Computed values

Task: estimate the transition-state theory on optB88-vdW//r²SCAN+rVV10 result for the reaction Ru(EtCp)2 → C14H17Ru* + H* (by C-H scission; Ru(EtCp)2 = bis(ethylcyclopentadienyl)ruthenium) at a full inhibitor layer of pinacolborane (bound by HBpin → BC6H12O2* + ½ H2; 2.5 per nm²) on clean (0001) facet of Ru (10 Pa gas pressure, 1.57 nm² cell) (remark: not checked against measurements; with estimated vibrations).
Answer: Arrhenius activation energy of the reaction from the adsorbed state at 250 °C 1.71 eV, log10 of the forward rate constant from the adsorbed state (s⁻¹) at 250 °C -3.6, log10(k$_{rev}$/s⁻¹) at 250 °C 7.2 and log10 of the reactive sticking coefficient at 250 °C -15.2

Q: What does transition-state theory on rev-vdW-DF2//r²SCAN+rVV10 give for the reaction C4H3S* + H2 → thiophene + H* at a full inhibitor layer of thiophene (bound by thiophene → C4H3S* + ½ H2; 3.9 per nm²) on bare TiN(100) slab (10 Pa gas pressure, 1.78 nm² cell) (remark: r2SCAN+rVV10 missed its lab check on layers' densities and losses)?
A: The Arrhenius activation energy of the reaction from the adsorbed state at 250 °C is 0.54 eV, the log10 of the forward rate constant from the adsorbed state (s⁻¹) at 250 °C is 6.5, the log10(k$_{rev}$/s⁻¹) at 250 °C is 7.8 and the log10 of the reactive sticking coefficient at 250 °C is -7.4.

Task: estimate the transition-state theory on optB88-vdW//r²SCAN+rVV10 result for the reaction Ru(PhEt)(Et-chd) → Ru(PhEt)* + Et-chd (Ru(PhEt)(Et-chd) = (1-ethyl-1,4-cyclohexadiene)(ethylbenzene)ruthenium) on a-Al$_2$O$_3$ (F coverage: 7.2 nm⁻²) (10 Pa gas pressure, 1.11 nm² cell) (remark: r2SCAN+rVV10 missed its lab check on sticking probabilities; a higher saddle may lie on the way; a lower path may exist; crowded by its periodic images; one patch of a glass that a learned potential made; the saddle may be that of another motion; the slab has a lower form).
Answer: Arrhenius activation energy of the reaction from the adsorbed state at 250 °C 2.09 eV, log10 of the forward rate constant from the adsorbed state (s⁻¹) at 250 °C -4.5, log10(k$_{rev}$/s⁻¹) at 250 °C 9.6 and log10 of the reactive sticking coefficient at 250 °C -8.8

Q: What does transition-state theory on rev-vdW-DF2//r²SCAN+rVV10 give for the reaction N-H* + MoO2Cl2 → N-MoO2Cl* + HCl at a full inhibitor layer of octylphosphonic acid (bound by OctPO3H2 + NH2* → PC8H18O3* + NH3; 4.3 per nm²) on a-Si$_3$N$_4$ surface bearing 4.3 NH$_2$ groups and 4.3 NH groups per nm² (10 Pa gas pressure, 1.16 nm² cell) (remark: not checked against measurements; from a constrained structure, not a true saddle; its edge-sharing tetrahedra may be unusually reactive; one patch of a glass that a learned potential made; other bonds change too; the slab has a lower form; the true top may be higher; with estimated vibrations)?
A: The Arrhenius activation energy of the reaction from the adsorbed state at 400 °C is 1.93 eV, the log10 of the forward rate constant from the adsorbed state (s⁻¹) at 400 °C is -2.1 and the log10 of the reactive sticking coefficient at 400 °C is -17.5.

Q: What does transition-state theory on HSE06-D3(BJ)//r²SCAN+rVV10 give for the reaction Ru(EtCp)2 → RuC14H17* + H* (Ru(EtCp)2 = bis(ethylcyclopentadienyl)ruthenium) at a full inhibitor layer of butanethiol (bound by BuSH → C4H9S* + H*; 0.7 per nm²) on dehydrated a-SiO$_2$ (1.4 free OH nm⁻², strained and exposed Si) (10 Pa gas pressure, 1.45 nm² cell) (remark: not checked against measurements; from a constrained structure, not a true saddle; one patch of a glass that a learned potential made; the slab has a lower form; with estimated vibrations)?
A: The Arrhenius activation energy of the reaction from the adsorbed state at 250 °C is 2.04 eV, the log10 of the forward rate constant from the adsorbed state (s⁻¹) at 250 °C is -8.5, the log10(k$_{rev}$/s⁻¹) at 250 °C is 2.1 and the base-10 logarithm of the per-site forward rate in s⁻¹ at 250 °C, assuming no reverse reaction is -14.2.

Q: What does transition-state theory on optB88-vdW//r²SCAN+rVV10 give for the reaction [C2H5O]* + HfI4 → I* + [C2H5O]HfI3 at a full inhibitor layer of ethanol (bound by EtOH → C2H5O* + ½ H2; 6.7 per nm²) on clean (110) facet of W (10 Pa gas pressure, 1.48 nm² cell) (remark: not checked against measurements; a lower path may exist; from a constrained structure, not a true saddle; the top may be a constrained point on the way into the layer; with estimated vibrations)?
A: The Arrhenius activation energy of the reaction from the adsorbed state at 250 °C is 1.20 eV, the log10 of the forward rate constant from the adsorbed state (s⁻¹) at 250 °C is 0.5, the log10(k$_{rev}$/s⁻¹) at 250 °C is 0.5 and the log10 of the reactive sticking coefficient at 250 °C is -11.1.

Q: What does transition-state theory on optB88-vdW//r²SCAN+rVV10 give for the reaction Ru(tmm)(CO)3 → Ru(CO)3* + tmm* (Ru(tmm)(CO)3 = tricarbonyl(trimethylenemethane)ruthenium) at a full inhibitor layer of octylphosphonic acid (bound by OctPO3H2 → PC8H18O3* + ½ H2; 5.4 per nm²), less one molecule per cell, on clean (111) facet of Cu (10 Pa gas pressure, 1.48 nm² cell) (remark: not checked against measurements; a surface atom is drawn up, over an unknown barrier; from a constrained structure, not a true saddle; its electronic state is in doubt; the inhibitors move aside, over an unknown barrier; the reference layer relaxed to a lower form; with estimated vibrations)?
A: The Arrhenius activation energy of the reaction from the adsorbed state at 250 °C is 3.35 eV, the log10 of the forward rate constant from the adsorbed state (s⁻¹) at 250 °C is -19.0 and the log10 of the reactive sticking coefficient at 250 °C is -32.6.

Task: estimate the transition-state theory on r²SCAN+rVV10 result for the reaction O-H* + Hf(NMe2)4 → O-Hf(NMe2)3* + HNMe2 (Hf(NMe2)4 = tetrakis(dimethylamido)hafnium) on aminated m-HfO$_2$(001) slab carrying bridge-bonded NH$_2$ (3.8 nm⁻²) and bridge-bonded OH (3.8 nm⁻²) (10 Pa gas pressure, 1.06 nm² cell) (remark: this method missed its lab check on sticking probabilities; a lower path may exist; crowded by its periodic images; the slab has a lower form).
Answer: Arrhenius activation energy of the reaction from the adsorbed state at 250 °C 0.19 eV, log10 of the prefactor of the reaction from the adsorbed state in s⁻¹ at 250 °C 14.0, log10 of the forward rate constant from the adsorbed state (s⁻¹) at 250 °C 12.2, log10(k$_{rev}$/s⁻¹) at 250 °C 12.0 and log10 of the reactive sticking coefficient at 250 °C 0.0

Q: What does transition-state theory on HSE06-D3(BJ)//r²SCAN+rVV10 give for the reaction Ru(dmbd)(CO)3 → Ru(dmbd)(CO)2* + CO (Ru(dmbd)(CO)3 = tricarbonyl(2,3-dimethylbutadiene)ruthenium) on H–Si(110) (every top-layer Si singly H-terminated) (10 Pa gas pressure, 1.25 nm² cell) (remark: r2SCAN+rVV10 missed its lab check on sticking probabilities)?
A: The Arrhenius activation energy of the reaction from the adsorbed state at 250 °C is 1.57 eV, the log10 of the forward rate constant from the adsorbed state (s⁻¹) at 250 °C is -1.8, the log10(k$_{rev}$/s⁻¹) at 250 °C is 6.6 and the log10 of the reactive sticking coefficient at 250 °C is -15.3.

Task: estimate the transition-state theory on r²SCAN+rVV10 result for the reaction hexyne → C6H10* (in which the surface's O-H bond parts; hexyne = 3-hexyne) on native-oxide model for ruthenium consisting of a disordered RuO$_2$ layer on Ru(0001) with 3.8 OH per square nanometre (10 Pa gas pressure, 1.57 nm² cell) (remark: this method missed its lab check on sticking probabilities; one patch of a glass that a learned potential made; the saddle covers only part of the step).
Answer: Arrhenius activation energy of the reaction from the adsorbed state at 250 °C 1.17 eV, log10 of the prefactor of the reaction from the adsorbed state in s⁻¹ at 250 °C 13.8, log10 of the forward rate constant from the adsorbed state (s⁻¹) at 250 °C 2.6, log10(k$_{rev}$/s⁻¹) at 250 °C -14.8 and log10 of the reactive sticking coefficient at 250 °C -3.8

Task: estimate the transition-state theory on r²SCAN+rVV10 result for the reaction Ta(NMe2)5 → Ta(NMe2)4* + NMe2* (Ta(NMe2)5 = pentakis(dimethylamido)tantalum) at a full inhibitor layer of bis(dimethylamino)dimethylsilane (bound by SiMe2(NMe2)2 → SiC4H12N* + C2H6N*; 1.3 per nm²) on distorted cubic TaN(100), bare (10 Pa gas pressure, 1.54 nm² cell) (remark: not checked against measurements; from a constrained structure, not a true saddle; its electronic state is in doubt; the ideal slab's distortion is peculiar to this cell; with estimated vibrations).
Answer: Arrhenius activation energy of the reaction from the adsorbed state at 250 °C 1.36 eV, log10 of the prefactor of the reaction from the adsorbed state in s⁻¹ at 250 °C 10.2, log10 of the forward rate constant from the adsorbed state (s⁻¹) at 250 °C -2.8 and base-10 logarithm of the per-site forward rate in s⁻¹ at 250 °C, assuming no reverse reaction -10.9

Task: estimate the transition-state theory on rev-vdW-DF2//r²SCAN+rVV10 result for the reaction O-H* + MoO2Cl2 → O-MoO2Cl* + HCl at a full inhibitor layer of trimethoxy(propyl)silane (bound by Si(nPr)(OMe)3 + H* → SiC5H13O2* + CH4O; 2.0 per nm²) on model native oxide of W: a-WO$_3$, 4.1 OH nm⁻² (10 Pa gas pressure, 1.46 nm² cell) (remark: not checked against measurements; from a constrained structure, not a true saddle; one patch of a glass that a learned potential made; with estimated vibrations).
Answer: Arrhenius activation energy of the reaction from the adsorbed state at 400 °C 1.22 eV, log10 of the forward rate constant from the adsorbed state (s⁻¹) at 400 °C 4.1 and log10 of the reactive sticking coefficient at 400 °C -10.0

Task: estimate the transition-state theory on HSE06-D3(BJ)//r²SCAN+rVV10 result for the reaction Si3H8 → SiH(SiH3)2* + H* on bare Si0.5Ge0.5(100), with buckled dimers (p(2×2)) (1.22 nm² cell, gas at 10 Pa) (remark: r2SCAN+rVV10 missed its lab check on sticking probabilities; a lower path may exist; one random arrangement of the alloy).
Answer: Arrhenius activation energy of the reaction from the adsorbed state at 250 °C 0.26 eV, log10 of the forward rate constant from the adsorbed state (s⁻¹) at 250 °C 9.1, log10(k$_{rev}$/s⁻¹) at 250 °C -6.6 and log10 of the reactive sticking coefficient at 250 °C 0.0

Task: estimate the transition-state theory on r²SCAN+rVV10 result for the reaction Mo(CO)6 → Mo(CO)5* + CO* on bare CoSi2(111), ending in a Si-Co-Si trilayer (1.10 nm² cell, gas at 10 Pa) (remark: this method missed its lab check on sticking probabilities; a higher saddle may lie on the way; a lower, reacted state exists; includes a rearrangement of the surface; other bonds change too; the adsorbed molecule has a nearly broken bond).
Answer: Arrhenius activation energy of the reaction from the adsorbed state at 250 °C 0.19 eV, log10 of the prefactor of the reaction from the adsorbed state in s⁻¹ at 250 °C 12.8, log10 of the forward rate constant from the adsorbed state (s⁻¹) at 250 °C 11.0 and base-10 logarithm of the per-site forward rate in s⁻¹ at 250 °C, assuming no reverse reaction 3.5

Q: What does transition-state theory on rev-vdW-DF2//r²SCAN+rVV10 give for the reaction O-H* + HfCl4 → O-HfCl3* + HCl at a full inhibitor layer of butylphosphonic acid (bound by BuPO3H2 → PC4H10O3* + H*; 2.8 per nm²), less one molecule per cell, on OH-terminated wz-CoO(0001), 5.7 bridge-bonded OH per nm², a model for cobalt's native oxide (10 Pa gas pressure, 1.40 nm² cell) (remark: not checked against measurements; from a constrained structure, not a true saddle; this method nearly closes the oxide's gap; with estimated vibrations)?
A: The Arrhenius activation energy of the reaction from the adsorbed state at 250 °C is 1.46 eV, the log10 of the forward rate constant from the adsorbed state (s⁻¹) at 250 °C is -1.0 and the log10 of the reactive sticking coefficient at 250 °C is 0.0.

Task: estimate the transition-state theory on r²SCAN+rVV10 result for the reaction Mo(CO)6 → Mo(CO)5* + CO on hydroxylated wz-ZnO(0001) slab with a bridging OH surface density of 5.6 nm⁻² (10 Pa gas pressure, 1.08 nm² cell) (remark: this method missed its lab check on sticking probabilities; the polar slab has an unscreened field).
Answer: Arrhenius activation energy of the reaction from the adsorbed state at 250 °C 0.90 eV, log10 of the prefactor of the reaction from the adsorbed state in s⁻¹ at 250 °C 13.1, log10 of the forward rate constant from the adsorbed state (s⁻¹) at 250 °C 4.4, log10(k$_{rev}$/s⁻¹) at 250 °C 4.4 and log10 of the reactive sticking coefficient at 250 °C -7.9